1. Ta$_2$Ni$_{12}$Si$_7$ in No. 147: r²SCAN+rVV10 formation energy per atom -0.51 eV/atom
2. Sr$_2$Cu$_2$BiSb in No. 115: HSE06 hybrid DFT formation energy per atom -0.62 eV/atom
3. Cu2ZnGeTe4 in Ama2: r2SCAN meta-GGA formation energy per atom -0.18 eV/atom
4. niobium(II) oxide (NbO) in No. 187: MACE-MPA-0 (machine-learned potential) formation energy per atom -1.64 eV/atom; vs experiment: NbO (cubic, Pm-3m): formation enthalpy = -2.15 eV/atom (298 K)
5. Mn2HgGa in P4/mmm: MS-B86bl (remark: doubtful: it includes the strain energy of another functional's geometry) formation energy per atom 0.04 eV/atom
6. ScSbS in No. 129: DFT-LDA (remark: doubtful: it includes the strain energy of another functional's geometry) formation energy per atom -1.20 eV/atom
7. InAl$_6$As$_3$Sb$_4$ in No. 160: MACE-MPA-0 (machine-learned potential) formation energy per atom -0.23 eV/atom
8. TaNi$_5$ in No. 189: DFT (PBEsol) formation energy per atom -0.23 eV/atom
9. Au$_4$CuIn$_5$ in No. 156: r2SCAN meta-GGA formation energy per atom -0.11 eV/atom
10. BaCo$_4$InO$_7$ in No. 216: DFT (PBEsol) formation energy per atom -1.29 eV/atom
11. ScSb$_3$S$_3$Te$_3$ in No. 6: r²SCAN+D3(BJ) formation energy per atom -0.61 eV/atom
12. AgCuHgGeS4 in Ama2: N12 (remark: doubtful: it includes the strain energy of another functional's geometry) formation energy per atom -0.11 eV/atom
13. CsNa$_2$Cl$_3$ in No. 164: DFT (PBEsol) formation energy per atom -1.85 eV/atom
14. Ta$_3$MoC$_4$ in No. 221: r2SCAN meta-GGA formation energy per atom -0.51 eV/atom
15. TaV2C2 in Cmc21: DFT (PBEsol) formation energy per atom -0.53 eV/atom
16. Ge3SiC in Cm: MS-B86bl (remark: doubtful: it includes the strain energy of another functional's geometry) formation energy per atom 0.36 eV/atom
17. NbRuCoGa in No. 216: DFT-LDA (remark: doubtful: it includes the strain energy of another functional's geometry) formation energy per atom -0.32 eV/atom
18. Pd$_2$CuSn in No. 225: SevenNet-l3i5 (machine-learned potential) formation energy per atom -0.40 eV/atom
19. Ta$_3$Rh$_3$Cu$_4$ in No. 156: DFT (PBEsol) formation energy per atom 0.14 eV/atom
20. CaBi$_2$SnO$_6$ in No. 146: WC (remark: doubtful: it includes the strain energy of another functional's geometry) formation energy per atom -1.77 eV/atom
21. Nd$_2$MnRePb$_2$ in No. 115: DFT (PBEsol) formation energy per atom 0.09 eV/atom
22. Pb$_2$ZnSnTe$_4$ in No. 10: N12 formation energy per atom -0.21 eV/atom
23. Ca2CdAuZn4 in Pm: PET-MAD-S 1.6 (machine-learned potential) formation energy per atom -0.38 eV/atom
24. YNb$_2$Ru$_3$ in No. 123: r2SCAN meta-GGA formation energy per atom -0.36 eV/atom